Simulation summary

Formula; Symmetry; System; Functional; Work function φ [eV]; experimental value
Al₃Ti₂; I4/mmm; (100) face, 8.3 Å film; DFT-HSE06; 3.68; -
Ag₅Au₃; I4̄m2; (100) face, 10.2 Å film; DFT-PBEsol; 4.64; -
Ta3VW2; P4/mmm; (110) surface, 9.0 Å film; DFT-PBEsol; 4.86; -
Pd₂SiYb; Pnma; (010) face, 3.4 Å film; DFT-PBEsol; 4.51; -
CoSnZn; -; film with its surfaces parallel to the (100) planes, about 10 Å thick (on the ordered crystal's own axes); DFT-PBEsol; 4.55; -
InScZr₄; Cmmm; (010) face, 7.1 Å film; r2SCAN+SOC; 3.87; -
Al2BP2As; I-4m2; (100) surface, 9.1 Å film; DFT (LDA); 5.14; -
TiV₂; I4/mmm; (110) face, 8.6 Å film; DFT-HSE06; 4.74; -
AgIn5; Cmmm; (010) surface, 13.1 Å film; DFT (LDA); 4.36; -
cobalt metal (Co); Fm3̄m; (111) face, 10.0 Å film; DFT-HSE06; 4.61; Co (fcc, Fm-3m): work function = 5 eV
Al₄AuPd; P4/mmm; (101) face, 13.7 Å film; TM; 4.37; -
Ni₃Ti₅; P4/mmm; (110) face, 6.3 Å film; DFT-PBEsol; 3.94; -